DFT results

## Cu<sub>3</sub>Al<sub>5</sub> [No. 187]
BEEF-vdW results
density of states N(E) averaged over approximately E<sub>F</sub> ± 0.2 eV: 0.294 states/eV per atom

## CaNiC<sub>2</sub> [No. 38]
PBEsol results
density of states N(E) averaged over approximately E<sub>F</sub> ± 0.2 eV: 0.178 states/eV per atom
average v<sub>F</sub>: 2.072 10⁵ m/s
modulus of rigidity (Hill average): 79.85 GPa
polycrystalline Young's modulus (Hill): 196.7 GPa
Poisson's ratio (Voigt–Reuss–Hill average): 0.232
longitudinal wave velocity of the polycrystalline aggregate: 7.392 km s⁻¹